First-principles data

HSE gives the MgLaRu (10-10) surface (space group P-62m, hexagonal) (slab thickness = 6.3 Å) a work function Φ of 2.7 eV.
r²SCAN+D3(BJ)-ATM gives the (001) surface of SrZn (space group Pnma) (9.3 Å film) a surface formation energy of 0.6 J/m².
SOGGA gives a neutral vacancy on the Ti sublattice (site 2 of 3) in NbTi5Si6 (space group Immm, orthorhombic) (vs. pure elements, 24 atoms/cell) (remark: doubtful: it includes the strain energy of another functional's geometry) a ΔE_f of 2.3 eV.
r²SCAN+SOC predicts that AgAuSn (space group F-43m, cubic) has a DOS within ~0.4 eV of E_F of 0.369 states/eV per atom.
AM05 predicts that substitutional Mn on the Pt site in B20 PtAl (dopant: Mn, 3.12%) has a DOS within ~0.4 eV of E_F of 0.217 states/eV per atom, a DOS spin polarization near E_F of -21.18 % and a maximum atom-resolved spin moment of 3.237 Bohr magnetons.
GGA-PBEsol gives substitutional P on the Se site in YTlSSe (space group P63mc, hexagonal) (1 out of 8) a substitution energy E_sub of 2.3 eV.
r²SCAN gives a neutral K vacancy in K2PdF4 (space group P4/mmm) (28-atom cell) a calculated widest gap in the density of states around E_F of 1.860 eV and a calculated ε(lowest unoccupied) − ε(highest occupied) of 0.000 eV.
rVV10 gives a 2D sheet of Hf4NbS10 (space group C2/m, monoclinic) (1-layer slab) a calculated bandgap of 0.0 eV.
r²SCAN gives substitutional Ag on the Cu site (site 3 of 4) in Mg3Cu8Zn (space group Cm, monoclinic) (1 out of 24) a DOS within ~0.4 eV of E_F of 0.359 states/eV per atom.
GGA-PBEsol gives a (110) thin film of RuCo2Al (~8 Å thick, outermost Al replaced by Ga) a calculated bandgap of 0.0 eV.
GGA-PBEsol predicts that CaCu2AsP (space group P3m1, trigonal) has an atomic volume of 18 Å^3/atom.
GGA-PBEsol gives BaTiV2O8 (space group P-3m1, trigonal) an atomic volume of 15 Å^3/atom.